DLPNO-CCSD(T)/CBS//B3LYP-D4 plus ωB97M-V/SMD solvation with no outer waters and a literature proton hydration energy predicts that the deprotonation of [NbO(C2H4NO2)(OH)2(H2O)] to [NbO(C2H4NO2)(OH)3]⁻ and H⁺ in aqueous solution (ligand, in any protonation state: glycinate) (remark: the same calculation in ωB97M-V/SMD missed its lab check; the method's mean absolute error on like measurements is 4.4 log units) has an acid dissociation constant (pKa) at 25 °C of 9.8.

HSE06-D3(BJ)//r²SCAN+rVV10 predicts that the etch step (*Si)2(*SiH)SiF + H2O2(g) → (*Si)2SiF(OH) + *SiH(OH) (H2O2 breaking the Si-Si dimer bond) on Si(100)-(2×1), with one H on each dimer atom (1.18 nm² cell) (remark: not checked against measurements; other bonds change too) has a reaction energy from the separated reactants to the product of -5.11 eV.

HSE06 on r²SCAN geometries predicts that an O atom (bonded to 1 Ga and 3 Zn at 1.86 to 2.08 Å) in amorphous InGaZnO_x (In/Ga/Zn molar ratio 2/1/3) (defect-free, quenched sample 1) (remark: such values missed their lab check; a learned potential made the glass) has a ¹⁷O quadrupolar coupling constant C_Q of 2.56 MHz.

rev-vdW-DF2//r²SCAN+rVV10 gives the etch step *RuO + *Cl → RuOCl(g) (the Ru is an adatom, and takes Cl from the terrace) on Ru(0001) with 4.0 Cl/nm² on the terrace (1.01 nm² cell) (remark: not checked against measurements; a higher saddle may lie on the way; the product is barely a minimum) an E_a,rev (from the adsorbed products) of 0.01 eV.